Simulation summary

Formula & Space group & System & Theory & Remark & Result \\
\hline
KBaFeO$_{3}$ (potassium barium iron oxide) & Cmce & (001) slab, top layer O, then Ba & r²SCAN+U & - & occupied surface-state energy referenced to the valence band top 0.23 eV; tensile surface stress τ averaged over in-plane directions 1.1 N/m \\
double perovskite Nd$_{2}$CoMnO$_{6}$ (111) & - & top layer O, then 3 O & r²SCAN+U & 4f levels left out & occupied surface-state energy referenced to the valence band top 0.25 eV; onset of empty surface states below the bulk CB edge 0.50 eV; tensile surface stress τ averaged over in-plane directions 1.8 N/m \\
GaZr$_{2}$(PO$_{4}$)$_{3}$ (10$\bar{1}$4) & R$\bar{3}$c & top layer ZrO$_{2}$, then O & r2SCAN & - & occupied surface-state energy referenced to the valence band top 1.21 eV; onset of empty surface states below the bulk CB edge 0.96 eV; tensile surface stress τ averaged over in-plane directions 0.5 N/m \\
B1 SrTe (210) & - & top layer half a layer of SrTe, then SrTe & r²SCAN+rVV10 & - & occupied surface-state energy referenced to the valence band top 0.12 eV; tensile surface stress τ averaged over in-plane directions 0.5 N/m \\
chalcopyrite ZnSiN$_{2}$ (110) & - & top layer N, then ZnSi & r2SCAN & - & occupied surface-state energy referenced to the valence band top 0.44 eV; onset of empty surface states below the bulk CB edge 0.46 eV; tensile surface stress τ averaged over in-plane directions -0.2 N/m \\
SrZrF$_{6}$ (strontium zirconium fluoride) & Cmme & (111) slab, top layer F (out of SrF), then F, F, Sr (out of SrF) and ZrF & r2SCAN & - & occupied surface-state energy referenced to the valence band top 0.71 eV; tensile surface stress τ averaged over in-plane directions 0.9 N/m \\
In6TeO12 & R-3 & (0001) surface, ending in 3 O over 3 O and 3 In & r2SCAN & - & occupied surface-state energy referenced to the valence band top 0.23 eV; tensile surface stress τ averaged over in-plane directions 3.5 N/m \\
CsMnI$_{3}$ (cesium manganese iodide) & P6$_{3}$/mmc & (11$\bar{2}$0) slab, top layer half a layer of I, then CsMnI & r²SCAN+U+rVV10 & - & occupied surface-state energy referenced to the valence band top 0.19 eV; tensile surface stress τ averaged over in-plane directions -0.1 N/m \\
LaAu$_{3}$F$_{12}$ (lanthanum gold fluoride) & R$\bar{3}$c & (10$\bar{1}$1) slab, top layer F, then F and F & r2SCAN & - & occupied surface-state energy referenced to the valence band top 0.55 eV; tensile surface stress τ averaged over in-plane directions 0.4 N/m \\
LaP$_{7}$ (lanthanum phosphide) & P2$_{1}$/c & (011) slab, top layer half a layer of P, then 2 P and LaP$_{2}$ & r2SCAN & - & occupied surface-state energy referenced to the valence band top 0.62 eV; onset of empty surface states below the bulk CB edge 0.22 eV; tensile surface stress τ averaged over in-plane directions 1.0 N/m \\
Na2BaMg(PO4)2 & P-3 & (10-10) surface, ending in O over NaPO & r2SCAN & - & occupied surface-state energy referenced to the valence band top 0.95 eV; onset of empty surface states below the bulk CB edge 1.04 eV; tensile surface stress τ averaged over in-plane directions 0.7 N/m \\
montroydite (HgO) & Pnma & (011) slab, top layer O, then 2 Hg & r²SCAN+rVV10 & - & occupied surface-state energy referenced to the valence band top 0.12 eV; tensile surface stress τ averaged over in-plane directions 0.1 N/m \\
NdNiB$_{5}$O$_{10}$ (010) & P2$_{1}$/c & top layer half a layer of O, then 2 B (out of NiB$_{2}$O$_{2}$), O, BO (out of BO$_{2}$), O (out of BO$_{2}$), NiO$_{2}$ (out of NiB$_{2}$O$_{2}$), O, half a layer of O, NdB$_{2}$, O, O, O, O, NdB$_{2}$, 2 O, O, NiB$_{2}$O$_{2}$, O, BO$_{2}$ and BO$_{2}$ & r²SCAN+U & 4f levels left out & occupied surface-state energy referenced to the valence band top 0.59 eV; onset of empty surface states below the bulk CB edge 0.28 eV; tensile surface stress τ averaged over in-plane directions 0.0 N/m \\
PtAuF$_{6}$ (platinum gold fluoride) & P$\bar{1}$ & (100) slab, top layer half a layer of AuF$_{2}$, then F & r2SCAN & - & occupied surface-state energy referenced to the valence band top 0.24 eV; onset of empty surface states below the bulk CB edge 0.28 eV; tensile surface stress τ averaged over in-plane directions -0.2 N/m \\
LiTbO$_{2}$ (lithium terbium oxide) & Pnma & (100) slab, top layer O, then Tb & r2SCAN & 4f levels left out & occupied surface-state energy referenced to the valence band top 0.70 eV; onset of empty surface states below the bulk CB edge 0.51 eV; tensile surface stress τ averaged over in-plane directions -0.5 N/m \\
C6H6CdN8O4 & C2/c & (001) surface, ending in O (out of CO2N2) over CON2 (out of CO2N2), H, CNH, NH, CdC2, NH, CNH, H and CO2N2 & r²SCAN+rVV10 & - & occupied surface-state energy referenced to the valence band top 0.70 eV; tensile surface stress τ averaged over in-plane directions -0.2 N/m \\
Ba$_{2}$P$_{7}$Br (100) & P2$_{1}$/m & top layer Br, then Ba and 2 P & r²SCAN+rVV10 & - & occupied surface-state energy referenced to the valence band top 0.16 eV; tensile surface stress τ averaged over in-plane directions 0.0 N/m \\
BaMnP$_{2}$O$_{7}$ (010) & P$\bar{1}$ & top layer 2 O, then Mn & r²SCAN+U & - & occupied surface-state energy referenced to the valence band top 0.40 eV; tensile surface stress τ averaged over in-plane directions 0.4 N/m \\
Sr$_{2}$GaTaO$_{6}$ (strontium gallium tantalum oxide) & I4/m & (101) slab, top layer half a layer of Ga, then O & r2SCAN & - & occupied surface-state energy referenced to the valence band top 0.21 eV; onset of empty surface states below the bulk CB edge 1.42 eV; tensile surface stress τ averaged over in-plane directions -1.8 N/m \\
pyrite-type MgTe$_{2}$ (110) & - & top layer Te, then Mg$_{2}$Te$_{2}$ & r²SCAN+rVV10 & - & occupied surface-state energy referenced to the valence band top 0.19 eV; tensile surface stress τ averaged over in-plane directions 0.5 N/m \\
PbZrO$_{4}$ (lead zirconium oxide) & I4$_{1}$/a & (112) slab, top layer 2 O, then O & r2SCAN & - & occupied surface-state energy referenced to the valence band top 0.29 eV; onset of empty surface states below the bulk CB edge 0.35 eV; tensile surface stress τ averaged over in-plane directions 3.6 N/m \\
FeGaF6 & R-3 & (01-12) surface, ending in half a plane of F over 2 F, FeGa, 2 F and 2 F & r²SCAN+U & - & occupied surface-state energy referenced to the valence band top 1.05 eV; tensile surface stress τ averaged over in-plane directions 0.3 N/m \\
Bi$_{2}$S$_{6}$O$_{21}$ (10$\bar{1}$) & P$\bar{1}$ & top layer O, then O (out of S$_{2}$O$_{2}$), O, O, S$_{2}$O (out of S$_{2}$O$_{2}$) and 2 O & r2SCAN & - & occupied surface-state energy referenced to the valence band top 0.20 eV; onset of empty surface states below the bulk CB edge 0.36 eV; tensile surface stress τ averaged over in-plane directions 0.5 N/m \\
Co$_{4}$B$_{6}$O$_{13}$ (100) & I$\bar{4}$3m & top layer half a layer of B, then 2 Co & r²SCAN+U & - & occupied surface-state energy referenced to the valence band top 0.94 eV; tensile surface stress τ averaged over in-plane directions -1.1 N/m \\